Computed values

Cd2TaAlB8 (P6/mmm) | DFT-PBEsol | density of states N(E) averaged over approximately EF ± 0.4 eV 0.183 states/eV per atom
Pt2TeS3 (P-3m1) | rVV10 | density of states N(E) averaged over approximately EF ± 0.4 eV 0.225 states/eV per atom | arithmetic mean of the Voigt and Reuss shear moduli 28.52 GPa | modulus of elasticity (Hill average) 71.42 GPa | elastic stiffness c11 157.7 GPa | elastic stiffness c12 52.27 GPa | elastic stiffness c13 31.48 GPa
HfTe3 (P2_1/m) | HSE06+D3(BJ) | density of states N(E) averaged over approximately EF ± 0.4 eV 0.190 states/eV per atom
Y2In2Se (C2/m) | DFT (r2SCAN) | density of states N(E) averaged over approximately EF ± 0.4 eV 0.233 states/eV per atom | frequency of the highest optical mode at Γ in the computed cell 203.8 cm⁻¹
CaPd2As2P2 (Immm) | hybrid DFT (HSE06) | density of states N(E) averaged over approximately EF ± 0.4 eV 0.126 states/eV per atom
MoNb2AlC2 (P3m1) | DFT (r2SCAN) | density of states N(E) averaged over approximately EF ± 0.4 eV 0.430 states/eV per atom
Al6AsP2Sb3 (C2/m) | DFT-PBEsol | density of states N(E) averaged over approximately EF ± 0.4 eV 0.356 states/eV per atom
AlB2-type TaB2 (P6/mmm) | AM05+SOC | density of states N(E) averaged over approximately EF ± 0.4 eV 0.331 states/eV per atom
La2Cu (Pnnm) | DFT-PBEsol | density of states N(E) averaged over approximately EF ± 0.4 eV 1.447 states/eV per atom | frequency of the highest optical mode at Γ in the computed cell 146.8 cm⁻¹ | orientationally averaged unscreened plasma frequency 2.995 eV | ρ × λ (directional average) 16.04 10⁻¹⁶ Ω m²
Sr2Ca2Ru4SiGe3 (I4mm), +1.6% biaxial strain in the (001) plane | rev-vdW-DF2 | density of states N(E) averaged over approximately EF ± 0.4 eV 0.415 states/eV per atom
CSi3 (P3m1) | DFT (LDA) | density of states N(E) averaged over approximately EF ± 0.4 eV 0.207 states/eV per atom
NbMo2 (Fd-3m) | OFR2 | density of states N(E) averaged over approximately EF ± 0.4 eV 1.057 states/eV per atom
BaAg2Sn2 (Fmmm) | vdW-DF2 | density of states N(E) averaged over approximately EF ± 0.4 eV 0.465 states/eV per atom
Ta4ZrNbW2Co4 (Amm2), +0.75% biaxial strain in the (001) plane | r2SCAN+SOC | density of states N(E) averaged over approximately EF ± 0.4 eV 0.871 states/eV per atom | E(ε) − E(0) 1.609 meV/atom | average in-plane stress (tensile positive) 2.136 GPa
V2MoCr (Cmmm) | vdW-DF-C09 | density of states N(E) averaged over approximately EF ± 0.4 eV 0.869 states/eV per atom
Ca2Mn2Rh2As3P (C2) | optB86b-vdW | density of states N(E) averaged over approximately EF ± 0.4 eV 0.572 states/eV per atom